DFT results

gaseous BEtCl, name: chloro(ethyl)boron by binary-encounter-Bethe (BEB) theory on Hartree-Fock orbitals with an ωB97M-V threshold (remark: not checked against measurements) -> electron-impact ionization rate constant (Maxwellian EEDF, Te = 2 eV) 3.7e-16 m³/s, electron-impact ionization rate constant (Maxwellian EEDF, Te = 3 eV) 2.4e-15 m³/s, electron-impact ionization rate constant (Maxwellian EEDF, Te = 5 eV) 1.4e-14 m³/s, electron-impact ionization rate constant (Maxwellian EEDF, Te = 10 eV) 7.3e-14 m³/s
gaseous Bi(SH)3, name: tris(sulfanyl)bismuth by binary-encounter-Bethe (BEB) theory on Hartree-Fock orbitals with an ωB97M-V threshold (remark: not checked against measurements) -> electron-impact ionization rate constant (Maxwellian EEDF, Te = 2 eV) 7.4e-16 m³/s, electron-impact ionization rate constant (Maxwellian EEDF, Te = 3 eV) 5.4e-15 m³/s, electron-impact ionization rate constant (Maxwellian EEDF, Te = 5 eV) 3.1e-14 m³/s, electron-impact ionization rate constant (Maxwellian EEDF, Te = 10 eV) 1.4e-13 m³/s
gaseous CH2I, name: iodomethyl radical by binary-encounter-Bethe (BEB) theory on Hartree-Fock orbitals with an ωB97M-V threshold (remark: not checked against measurements) -> electron-impact ionization rate constant (Maxwellian EEDF, Te = 2 eV) 4.6e-16 m³/s, electron-impact ionization rate constant (Maxwellian EEDF, Te = 3 eV) 3e-15 m³/s, electron-impact ionization rate constant (Maxwellian EEDF, Te = 5 eV) 1.6e-14 m³/s, electron-impact ionization rate constant (Maxwellian EEDF, Te = 10 eV) 6.9e-14 m³/s
gaseous Au(CO), name: carbonylgold by binary-encounter-Bethe (BEB) theory on Hartree-Fock orbitals with an ωB97M-V threshold (remark: not checked against measurements; Hartree-Fock's electronic state may differ from DFT's) -> electron-impact ionization rate constant (Maxwellian EEDF, Te = 2 eV) 4.4e-16 m³/s, electron-impact ionization rate constant (Maxwellian EEDF, Te = 3 eV) 2.5e-15 m³/s, electron-impact ionization rate constant (Maxwellian EEDF, Te = 5 eV) 1.3e-14 m³/s, electron-impact ionization rate constant (Maxwellian EEDF, Te = 10 eV) 6e-14 m³/s
gaseous CHF2Br, name: bromodifluoromethane by binary-encounter-Bethe (BEB) theory on Hartree-Fock orbitals with an ωB97M-V threshold (remark: not checked against measurements) -> electron-impact ionization rate constant (Maxwellian EEDF, Te = 2 eV) 1.3e-16 m³/s, electron-impact ionization rate constant (Maxwellian EEDF, Te = 3 eV) 1.2e-15 m³/s, electron-impact ionization rate constant (Maxwellian EEDF, Te = 5 eV) 8.3e-15 m³/s, electron-impact ionization rate constant (Maxwellian EEDF, Te = 10 eV) 4.6e-14 m³/s
gaseous ZnEt(nBu), name: butyl(ethyl)zinc by binary-encounter-Bethe (BEB) theory on Hartree-Fock orbitals with an ωB97M-V threshold (remark: not checked against measurements) -> electron-impact ionization rate constant (Maxwellian EEDF, Te = 2 eV) 4.9e-16 m³/s, electron-impact ionization rate constant (Maxwellian EEDF, Te = 3 eV) 3.8e-15 m³/s, electron-impact ionization rate constant (Maxwellian EEDF, Te = 5 eV) 2.4e-14 m³/s, electron-impact ionization rate constant (Maxwellian EEDF, Te = 10 eV) 1.3e-13 m³/s
gaseous TiH4, name: titanium tetrahydride by binary-encounter-Bethe (BEB) theory on Hartree-Fock orbitals with an ωB97M-V threshold (remark: not checked against measurements; Hartree-Fock's electronic state may differ from DFT's) -> electron-impact ionization rate constant (Maxwellian EEDF, Te = 2 eV) 1.7e-16 m³/s, electron-impact ionization rate constant (Maxwellian EEDF, Te = 3 eV) 1.5e-15 m³/s, electron-impact ionization rate constant (Maxwellian EEDF, Te = 5 eV) 1e-14 m³/s, electron-impact ionization rate constant (Maxwellian EEDF, Te = 10 eV) 4.9e-14 m³/s
gaseous Ir(acac)(CO), name: (acetylacetonato)(carbonyl)iridium by binary-encounter-Bethe (BEB) theory on Hartree-Fock orbitals with an ωB97M-V threshold (remark: not checked against measurements; Hartree-Fock's electronic state may differ from DFT's) -> electron-impact ionization rate constant (Maxwellian EEDF, Te = 2 eV) 9.2e-16 m³/s, electron-impact ionization rate constant (Maxwellian EEDF, Te = 3 eV) 5.6e-15 m³/s, electron-impact ionization rate constant (Maxwellian EEDF, Te = 5 eV) 3.1e-14 m³/s, electron-impact ionization rate constant (Maxwellian EEDF, Te = 10 eV) 1.5e-13 m³/s